Computed values

At the r2SCAN+rVV10 level, CsZrTe2 in R-3m shows a crystal density of 5.81 g/cm³, a formation energy with respect to competing phases of 53 meV atom⁻¹, an atomisation energy per atom of 4.11 eV/atom and a density of states at the Fermi level of 0.55 per eV per atom.

At the DFT-r2SCAN level, LuScO₂Cl₂ in P2/m, No. 10 shows a crystal density of 5.00 g/cm³, a formation energy with respect to competing phases of 8 meV atom⁻¹ and an atomisation energy per atom of 6.09 eV/atom.

According to DFT-PBE, RbTa₂Se₄ in P6̄m2, No. 187 has a crystal density of 6.73 g/cm³, a formation energy with respect to competing phases of -133 meV atom⁻¹, an atomisation energy per atom of 4.92 eV/atom and a density of states at the Fermi level of 0.37 per eV per atom.

According to DFT-PBE, Th₅Ge₂S₃ in I4/mmm, No. 139 has a crystal density of 9.16 g/cm³, a formation energy with respect to competing phases of 15 meV atom⁻¹, an atomisation energy per atom of 6.23 eV/atom and a density of states at the Fermi level of 0.58 per eV per atom.

According to DFT-r2SCAN, PdIn in Pm-3m has a crystal density of 10.52 g/cm³, a formation energy with respect to competing phases of 10 meV atom⁻¹, an atomisation energy per atom of 3.81 eV/atom and a density of states at the Fermi level of 0.31 per eV per atom.

According to DFT-r2SCAN, lithium metaaluminate (LiAlO₂) in R3̄m, No. 166 has a crystal density of 3.40 g/cm³, a formation energy with respect to competing phases of 28 meV atom⁻¹ and an atomisation energy per atom of 5.65 eV/atom. In experiments on LiAlO2 (γ, P41212), the density is 2.55 g/cm³.

At the r2SCAN+rVV10 level, La₂C₂Te in C2/c, No. 15 shows a crystal density of 6.02 g/cm³, an atomisation energy per atom of 6.27 eV/atom and a density of states at the Fermi level of 0.18 per eV per atom.

According to BEEF-vdW, norbergite-type Al₃BO₆ has a crystal density of 3.65 g/cm³.

At the r2SCAN+rVV10 level, Pb2OS in C2/m shows a crystal density of 7.99 g/cm³, a formation energy with respect to competing phases of 42 meV atom⁻¹ and an atomisation energy per atom of 3.96 eV/atom.

According to DFT-r2SCAN, K₃NaMo₂O₈ in C2/c, No. 15 has a crystal density of 3.22 g/cm³, a formation energy with respect to competing phases of 1 meV atom⁻¹ and an atomisation energy per atom of 4.96 eV/atom.

According to DFT-r2SCAN, LaNdAl6 in P-6m2 has a crystal density of 4.25 g/cm³, a formation energy with respect to competing phases of 3 meV atom⁻¹ and a density of states at the Fermi level of 0.35 per eV per atom.

At the DFT-r2SCAN level, TaSn2 in Fddd shows a crystal density of 10.36 g/cm³, a formation energy with respect to competing phases of 47 meV atom⁻¹, an atomisation energy per atom of 4.82 eV/atom and a density of states at the Fermi level of 0.51 per eV per atom.